At the EAM (force field) level, monoclinic PtPd₂Au (space group C2/m, monoclinic) shows a volume of 15.3 Å³/atom.
According to PBEsol, InScO3 (space group R3m) has a volume of 12.8 Å³/atom.
According to PBEsol, tetragonal Hg₂SiTe₄ (space group I4̄2m, tetragonal) has a volume of 33.0 Å³/atom.
At the PET-OMat-S (machine-learned potential) level, PtNi3Cu2Al4 (space group P3m1) shows a volume of 14.0 Å³/atom.
At the OFR2 level, tetragonal VMoNi₈ (space group P4/m, tetragonal) shows a volume of 11.0 Å³/atom.
At the SevenNet-0 (machine-learned potential) level, Ba8Sr3CaN4Bi4 (space group I4/mmm) shows a volume of 33.2 Å³/atom.
At the vdW-DF2 level, tetragonal RbSrSb (space group P4/nmm, tetragonal) shows a volume of 48.1 Å³/atom.
According to PBEsol, cubic TaAg (space group Pm3̄m, cubic) has a volume of 17.2 Å³/atom.
According to SG4, trigonal CrWOs₆ (space group P3̄m1, trigonal) has a volume of 13.8 Å³/atom.
According to PET-MAD-S 1.6 (machine-learned potential), tetragonal LaAu₂GaSi (space group P4/nmm, tetragonal) has a volume of 20.0 Å³/atom.
According to HSE06, monoclinic Pb₃Cd₂S₅ (space group C2/m, monoclinic) has a volume of 24.2 Å³/atom.
At the r2SCAN level, orthorhombic Ni₇PtCu (space group Fmm2, orthorhombic) shows a volume of 11.3 Å³/atom.
At the PBEsol level, tetragonal BaPd₂P₄ (space group I4/mmm, tetragonal) shows a volume of 19.4 Å³/atom.
At the PBEsol level, monoclinic Pb₄CdS₃Te₂ (space group C2/m, monoclinic) shows a volume of 27.2 Å³/atom.
According to PBEsol, tetragonal CoCu₅Al (space group I4mm, tetragonal) has a volume of 11.6 Å³/atom.
According to r2SCAN+D3(BJ), Nb2WSe2S4 (space group Cm) has a volume of 20.1 Å³/atom.
At the PBEsol level, monoclinic La₈Bi₂AsP₃Te₂ (space group C2/m, monoclinic) shows a volume of 30.3 Å³/atom.
According to PBEsol, orthorhombic Rb₂PdSSe (space group Imm2, orthorhombic) has a volume of 27.1 Å³/atom.
At the PET-MAD-S 1.6 (machine-learned potential) level, CuSnSb (space group F-43m) shows a volume of 23.0 Å³/atom.
According to r2SCAN, rhombohedral Ca₃IrO₆ (space group R3̄, rhombohedral) has a volume of 13.9 Å³/atom.
According to r2SCAN, monoclinic Y₂Zr₂N₃ (space group C2/m, monoclinic) has a volume of 15.5 Å³/atom.
At the r2SCAN level, Mn3Co2Te6 (space group R-3) (remark: doubtful) shows a volume of 23.0 Å³/atom.
At the PBEsol level, AgAu3Hg4S4 (space group P-1) shows a volume of 23.6 Å³/atom.
According to PET-OMat-S (machine-learned potential), rhombohedral MoCo₃Si₄ (space group R3, rhombohedral) has a volume of 12.1 Å³/atom.